CN2Ta2Zr (P3m1) / r²SCAN / theoretical band-gap energy: 0.00 eV
sodium peroxide (NaO) (P-6m2) / AFQMC / atomisation energy per atom: 3.141 eV/atom
Al2Ge2O7 (C2/m) / SCAN0 / theoretical direct band gap: 6.895 eV
Al3FeTaZr (R3m) / rMS-RPBEl / D(E) averaged from about 0.2 eV below to about 0.2 eV above EF: 0.625 states/eV per atom / spin polarization P close to the Fermi level: -0.33 % / maximum local spin moment: 2.077 μ_B